| Formula | System | Method | Remark | Result |
|---|---|---|---|---|
| one Se atom on free-standing monolayer h-BN with a Stone–Wales defect | the relaxed defect's two sides differ, and one is called the upper, at the transition state for passing through | r²SCAN+rVV10 | bonds of the sheet break open; new bonds form within the sheet; the atom heals the defect | harmonic frequency of the adsorbate's highest mode (frozen substrate) 416 1/cm; harmonic wavenumber ν̃ of the 2nd highest guest mode (rigid membrane) 401 1/cm; guest-only harmonic frequency, 3rd highest mode (sheet fixed, imaginary shown negative) -126 1/cm |
| one Se atom on free-standing graphene with a four-atom hole (one C and its three neighbours) | at the transition state for passing through | r²SCAN+rVV10 | bonds of the sheet break open; within the noise | guest-only harmonic frequency, 3rd highest mode (sheet fixed, imaginary shown negative) -51 1/cm |